Computed values

Task: estimate the r2SCAN+rVV10 result for XeF4 [P21/c].
Answer: electric field gradient V$_{zz}$ at Xe -255 ×10²¹ V/m², asymmetry parameter of the electric field gradient at Xe 0.00, absolute value of the nuclear quadrupole coupling constant of xenon 704 MHz and highest NQR transition frequency for Xe 352 MHz

Q: What does r2SCAN give for hexagonal Sc$_{6}$Sn$_{2}$P [P$\bar{6}$2m]?
A: The electric field gradient V$_{zz}$ at Sn is 11.0 ×10²¹ V/m², the asymmetry parameter of the electric field gradient at Sn is 0.00, the electric field gradient V$_{zz}$ at P is -2.80 ×10²¹ V/m² and the asymmetry parameter of the electric field gradient at P is 0.00.

Task: estimate the r2SCAN+rVV10 result for triclinic C$_{30}$H$_{28}$N$_{2}$O$_{4}$ [P$\bar{1}$].
Answer: electric field gradient V$_{zz}$ at N -7.43 ×10²¹ V/m², asymmetry parameter of the electric field gradient at N 0.16, absolute value of the nuclear quadrupole coupling constant of nitrogen 3.67 MHz and highest NQR transition frequency for N 2.90 MHz

Task: estimate the r2SCAN+rVV10 result for orthorhombic CaLaAuTe$_{3}$ [Cmcm].
Answer: electric field gradient V$_{zz}$ at Ca -1.24 ×10²¹ V/m², asymmetry parameter of the electric field gradient at Ca 0.51, absolute value of the nuclear quadrupole coupling constant of calcium 1.22 MHz, highest NQR transition frequency for Ca 0.255 MHz, electric field gradient V$_{zz}$ at La -2.04 ×10²¹ V/m² and asymmetry parameter of the electric field gradient at La 0.65

Task: estimate the r2SCAN result for tetragonal RhCu$_{6}$Au [P4/mmm].
Answer: electric field gradient V$_{zz}$ at Rh -2.04 ×10²¹ V/m² and asymmetry parameter of the electric field gradient at Rh 0.00

Q: What does r2SCAN give for RuIr5Ga4 [P4/mmm]?
A: The electric field gradient V$_{zz}$ at Ru is -5.52 ×10²¹ V/m², the asymmetry parameter of the electric field gradient at Ru is 0.00, the absolute value of the nuclear quadrupole coupling constant of ruthenium is 61.4 MHz and the highest NQR transition frequency for Ru is 18.4 MHz.

Q: What does r2SCAN+rVV10 give for tetragonal Sr$_{8}$Bi$_{5}$I [I$\bar{4}$]?
A: The electric field gradient V$_{zz}$ at I is 0.92 ×10²¹ V/m², the asymmetry parameter of the electric field gradient at I is 0.00, the absolute value of the nuclear quadrupole coupling constant of iodine is 15.3 MHz and the highest NQR transition frequency for I is 4.59 MHz.

Q: What does r2SCAN+U give for trigonal CdCo$_{2}$F$_{6}$ [P$\bar{3}$1m]?
A: The electric field gradient V$_{zz}$ at Cd is 0.21 ×10²¹ V/m², the asymmetry parameter of the electric field gradient at Cd is 0.00, the electric field gradient V$_{zz}$ at Co is 9.62 ×10²¹ V/m², the asymmetry parameter of the electric field gradient at Co is 0.00, the absolute value of the nuclear quadrupole coupling constant of cobalt is 97.7 MHz and the highest NQR transition frequency for Co is 20.9 MHz.

Task: estimate the r2SCAN result for hexagonal SrY$_{2}$Zn$_{6}$ [P6/mmm].
Answer: electric field gradient V$_{zz}$ at Y -2.93 ×10²¹ V/m², asymmetry parameter of the electric field gradient at Y 0.00, electric field gradient V$_{zz}$ at Zn 7.83 ×10²¹ V/m², asymmetry parameter of the electric field gradient at Zn 0.17, absolute value of the nuclear quadrupole coupling constant of zinc 23.1 MHz and highest NQR transition frequency for Zn 6.89 MHz

Task: estimate the r2SCAN+rVV10 result for Rb2CuVTe4 [Fddd].
Answer: electric field gradient V$_{zz}$ at Te -10.3 ×10²¹ V/m² and asymmetry parameter of the electric field gradient at Te 0.70

Task: estimate the r2SCAN result for trigonal CdMnS$_{2}$ [P3m1].
Answer: electric field gradient V$_{zz}$ at Cd -0.132 ×10²¹ V/m², asymmetry parameter of the electric field gradient at Cd 0.42, electric field gradient V$_{zz}$ at Mn -0.38 ×10²¹ V/m², asymmetry parameter of the electric field gradient at Mn 0.32, absolute value of the nuclear quadrupole coupling constant of manganese 3.00 MHz and highest NQR transition frequency for Mn 0.884 MHz

Q: What does r2SCAN give for monoclinic Nd$_{2}$MgRuO$_{6}$ [P2$_{1}$/c]?
A: The electric field gradient V$_{zz}$ at Mg is 0.34 ×10²¹ V/m², the asymmetry parameter of the electric field gradient at Mg is 0.91, the absolute value of the nuclear quadrupole coupling constant of magnesium is 1.66 MHz, the highest NQR transition frequency for Mg is 0.445 MHz, the electric field gradient V$_{zz}$ at Ru is 17.4 ×10²¹ V/m² and the asymmetry parameter of the electric field gradient at Ru is 0.56.

Q: What does r2SCAN give for tetragonal Sr$_{2}$Au$_{3}$Al$_{4}$Sb [P$\bar{4}$m2]?
A: The electric field gradient V$_{zz}$ at Sr is 2.85 ×10²¹ V/m², the asymmetry parameter of the electric field gradient at Sr is 0.88, the absolute value of the nuclear quadrupole coupling constant of strontium is 21.0 MHz, the highest NQR transition frequency for Sr is 3.27 MHz, the electric field gradient V$_{zz}$ at Sb is -21.8 ×10²¹ V/m² and the asymmetry parameter of the electric field gradient at Sb is 0.00.

Q: What does r2SCAN give for tetragonal VW$_{4}$Cr [P4/mmm]?
A: The electric field gradient V$_{zz}$ at V is 0.77 ×10²¹ V/m², the asymmetry parameter of the electric field gradient at V is 0.00, the absolute value of the nuclear quadrupole coupling constant of vanadium is 0.963 MHz, the highest NQR transition frequency for V is 0.206 MHz, the electric field gradient V$_{zz}$ at Cr is -0.98 ×10²¹ V/m² and the asymmetry parameter of the electric field gradient at Cr is 0.00.

Q: What does r2SCAN+rVV10 give for RbUOCl4 [C2/m]?
A: The electric field gradient V$_{zz}$ at Rb is 1.33 ×10²¹ V/m², the asymmetry parameter of the electric field gradient at Rb is 0.90, the absolute value of the nuclear quadrupole coupling constant of rubidium is 4.29 MHz, the highest NQR transition frequency for Rb is 2.41 MHz, the electric field gradient V$_{zz}$ at O is 2.72 ×10²¹ V/m² and the asymmetry parameter of the electric field gradient at O is 0.18.

Task: estimate the r2SCAN+rVV10 result for monoclinic AgV$_{4}$S$_{8}$ [Pm].
Answer: electric field gradient V$_{zz}$ at Ag -11.4 ×10²¹ V/m² and asymmetry parameter of the electric field gradient at Ag 0.24

Task: estimate the r2SCAN result for tetragonal Ca$_{3}$ScIn$_{12}$ [P4/mmm].
Answer: electric field gradient V$_{zz}$ at Sc -1.29 ×10²¹ V/m², asymmetry parameter of the electric field gradient at Sc 0.00, absolute value of the nuclear quadrupole coupling constant of scandium 6.84 MHz and highest NQR transition frequency for Sc 1.47 MHz

Q: What does r2SCAN+rVV10 give for rhombohedral Li$_{2}$MgGeBr$_{6}$ [R3]?
A: The electric field gradient V$_{zz}$ at Mg is 0.067 ×10²¹ V/m², the asymmetry parameter of the electric field gradient at Mg is 0.00, the absolute value of the nuclear quadrupole coupling constant of magnesium is 0.320 MHz, the highest NQR transition frequency for Mg is 0.096 MHz, the electric field gradient V$_{zz}$ at Ge is 0.17 ×10²¹ V/m² and the asymmetry parameter of the electric field gradient at Ge is 0.00.

Task: estimate the r2SCAN result for tetragonal Ti$_{5}$Ni$_{4}$Ru [P4/mmm].
Answer: electric field gradient V$_{zz}$ at Ru 2.78 ×10²¹ V/m², asymmetry parameter of the electric field gradient at Ru 0.00, absolute value of the nuclear quadrupole coupling constant of ruthenium 30.9 MHz and highest NQR transition frequency for Ru 9.27 MHz

Task: estimate the r2SCAN+rVV10 result for triclinic AlB$_{12}$H$_{12}$ [P$\bar{1}$].
Answer: electric field gradient V$_{zz}$ at Al 2.12 ×10²¹ V/m², asymmetry parameter of the electric field gradient at Al 0.88, absolute value of the nuclear quadrupole coupling constant of aluminum 7.52 MHz and highest NQR transition frequency for Al 2.03 MHz

Q: What does r2SCAN give for hexagonal CoGa$_{2}$Al$_{6}$ [P$\bar{6}$2m]?
A: The electric field gradient V$_{zz}$ at Co is 2.77 ×10²¹ V/m², the asymmetry parameter of the electric field gradient at Co is 0.00, the absolute value of the nuclear quadrupole coupling constant of cobalt is 28.2 MHz, the highest NQR transition frequency for Co is 6.03 MHz, the electric field gradient V$_{zz}$ at Ga is 6.70 ×10²¹ V/m² and the asymmetry parameter of the electric field gradient at Ga is 0.00.

Task: estimate the r2SCAN result for tetragonal Sc$_{5}$Ga$_{2}$Te [I4/mcm].
Answer: electric field gradient V$_{zz}$ at Ga 4.92 ×10²¹ V/m², asymmetry parameter of the electric field gradient at Ga 0.48, absolute value of the nuclear quadrupole coupling constant of gallium 20.3 MHz, highest NQR transition frequency for Ga 10.5 MHz, electric field gradient V$_{zz}$ at Te 4.63 ×10²¹ V/m² and asymmetry parameter of the electric field gradient at Te 0.00

Q: What does r2SCAN give for CoPdPtAu [P4mm]?
A: The electric field gradient V$_{zz}$ at Co is -5.21 ×10²¹ V/m², the asymmetry parameter of the electric field gradient at Co is 0.00, the absolute value of the nuclear quadrupole coupling constant of cobalt is 52.9 MHz, the highest NQR transition frequency for Co is 11.3 MHz, the electric field gradient V$_{zz}$ at Pd is 2.24 ×10²¹ V/m² and the asymmetry parameter of the electric field gradient at Pd is 0.00.

Q: What does r2SCAN+rVV10 give for monoclinic C$_{12}$H$_{9}$N$_{2}$O$_{5}$PV [P2$_{1}$/m]?
A: The electric field gradient V$_{zz}$ at V is 2.48 ×10²¹ V/m², the asymmetry parameter of the electric field gradient at V is 0.50, the absolute value of the nuclear quadrupole coupling constant of vanadium is 3.11 MHz, the highest NQR transition frequency for V is 0.650 MHz, the electric field gradient V$_{zz}$ at P is 3.11 ×10²¹ V/m² and the asymmetry parameter of the electric field gradient at P is 0.41.